Simulation summary

compound; system; method; remark; result
the reaction Mo(PF2)(PF3)* → Mo(PF2)* + PF3* on Mo(110); -; RPBE//rev-vdW-DF2; no saddle was found on the path; barrier along the proposed path, relative to the adsorbed reactant 0.40 eV
the reaction MoOBr2* → MoOBr* + Br* on Si-terminated tetragonal MoSi2(112); -; RPBE//rev-vdW-DF2; "no saddle, as the path falls straight to the products; the top lies below the separated reactants or products"; barrier along the proposed path, relative to the adsorbed reactant -0.23 eV
ligand loss from adsorbed Ir(cyclo[C(CHCH3)CHCHCHCH])(chd) to give Ir(chd)* and cyclo[C(CHCH3)CHCHCHCH]* on Ir(211); chd: 1,3-cyclohexadiene; RPBE//rev-vdW-DF2; "an earlier saddle may be higher; no saddle, and the path may rise further"; barrier along the proposed path, relative to the adsorbed reactant 0.28 eV
the reaction Ru(acac)2(CO)* → Ru(acac)2* + CO* on Ru(10-11); acac: acetylacetonate; rev-vdW-DF2; "this method missed its lab check; an earlier saddle may be higher; no saddle was found on the path"; barrier along the proposed path, relative to the adsorbed reactant 0.22 eV
ligand loss from adsorbed Rh(cyclo[C(CH2)CHCHCHCH])(chd) to give Rh(chd)* and cyclo[C(CH2)CHCHCHCH]* on Rh(211); chd: 1,3-cyclohexadiene; rev-vdW-DF2; "this method missed its lab check; a bond is so stretched that an adsorbate may be little more than its pieces; no saddle, as the path falls straight to the products"; barrier along the proposed path, relative to the adsorbed reactant 0.12 eV
dissociation of adsorbed Al(C2H5)2Br into adsorbed Al(C2H5)Br and C2H5 on the Al-terminated Al3Ta(110) surface; -; RPBE//rev-vdW-DF2; no saddle was found on the path; "barrier along the proposed path, relative to the adsorbed reactant 0.04 eV; E_max(proposed path) − E(gas-phase reactant) -0.51 eV"